DFT results

Formula	Symmetry	System	Method	Defect formation energy [eV]
AlN₂Sc	C2/m, No. 12	neutral Al-on-Sc antisite defect, +1% biaxial strain in the (112̄0) plane (cubic {110}), 36-atom supercell, referenced to the pure elements	PBE	1.6